{"formula": "monoclinic Rb₂CaZn₂S₄", "sg": "No. 12", "case": "neutral Rb self-interstitial, 36-atom cell, from the pure elements", "xc": "GGA-PBEsol", "remark": "doubtful", "formation energy [eV]": 2.21}
{"formula": "tetragonal Sr₈Ag", "sg": "No. 139", "xc": "HSE", "density of states within about 0.2 eV of the Fermi level [states/eV per atom]": 0.920}
{"formula": "triclinic BaPtS₆", "sg": "No. 2", "xc": "GGA-PBEsol", "volume [Å³/atom]": 28.5}
{"formula": "Cd6S5Te", "sg": "Cm", "xc": "HSE", "theoretical widest gap near the Fermi level [eV]": 1.349, "theoretical gap between filled and empty levels [eV]": 1.349}
{"formula": "tetragonal VPt₃Zn₂", "sg": "No. 123", "case": "(110) face, 7.8 Å film", "xc": "r²SCAN", "work function [eV]": 4.84}
{"formula": "cubic Nb₃Al₂C", "sg": "No. 213", "case": "Zn replacing Al, 1 in 8", "xc": "r²SCAN", "substitution energy [eV]": 0.34}
{"formula": "trigonal VSiGe", "sg": "No. 151", "xc": "r2SCAN+rVV10", "remark": "doubtful: it includes the strain energy of another functional's geometry", "formation energy [eV/atom]": -0.28}
{"formula": "Y5Si3", "sg": "P63/mcm", "case": "Mn substituting for Si, 1 in 12", "xc": "GGA-PBEsol", "density of states within about 0.4 eV of the Fermi level [states/eV per atom]": 0.781, "spin polarisation near the Fermi level [%]": -8.06, "net spin moment of the cell [μB]": 1.169, "largest spin moment on one atom [μB]": 2.769}
{"formula": "monoclinic Na₅Cl₄Br", "sg": "No. 12", "case": "(110) face, 11.4 Å film", "xc": "v2-sregTM", "ionization potential [eV]": 6.50}
{"formula": "cubic NiCuAl₂", "sg": "No. 225", "case": "Li replacing Cu, 1 in 8", "xc": "PET-OMat-S (machine-learned potential)", "substitution energy [eV]": 0.00}
{"formula": "1T-tantalum carbosulfide", "sg": "No. 164", "case": "ultrathin sheet, 1 layer", "xc": "r2SCAN+rVV10", "density of states within about 0.2 eV of the Fermi level [states/eV per atom]": 0.268}
{"formula": "monoclinic Rb₂Cd₂SSe₂", "sg": "No. 12", "case": "(110) face, 12.2 Å film", "xc": "HSE", "surface energy [J/m2]": 0.28}
{"formula": "tetragonal CaGa₃Al", "sg": "No. 107", "case": "(100) face, 10.8 Å film", "xc": "HSE", "work function [eV]": 3.90}
{"formula": "tetragonal MgHg₂Zn₂Se₅", "sg": "No. 119", "xc": "DD-r2SCANH", "theoretical widest gap near the Fermi level [eV]": 1.629, "theoretical gap between filled and empty levels [eV]": 1.629}
{"formula": "orthorhombic SrCaIrPtSn₄", "sg": "No. 38", "xc": "r2SCAN+SOC", "remark": "doubtful: it includes the strain energy of another functional's geometry", "energy of mixing from Sr2IrPtSn4 and Ca2IrPtSn4 in the Amm2 structure [meV/atom]": 4.396}
{"formula": "trigonal Mg₆PtAg₂", "sg": "No. 164", "xc": "GGA-PBEsol", "formation energy [eV/atom]": -0.29}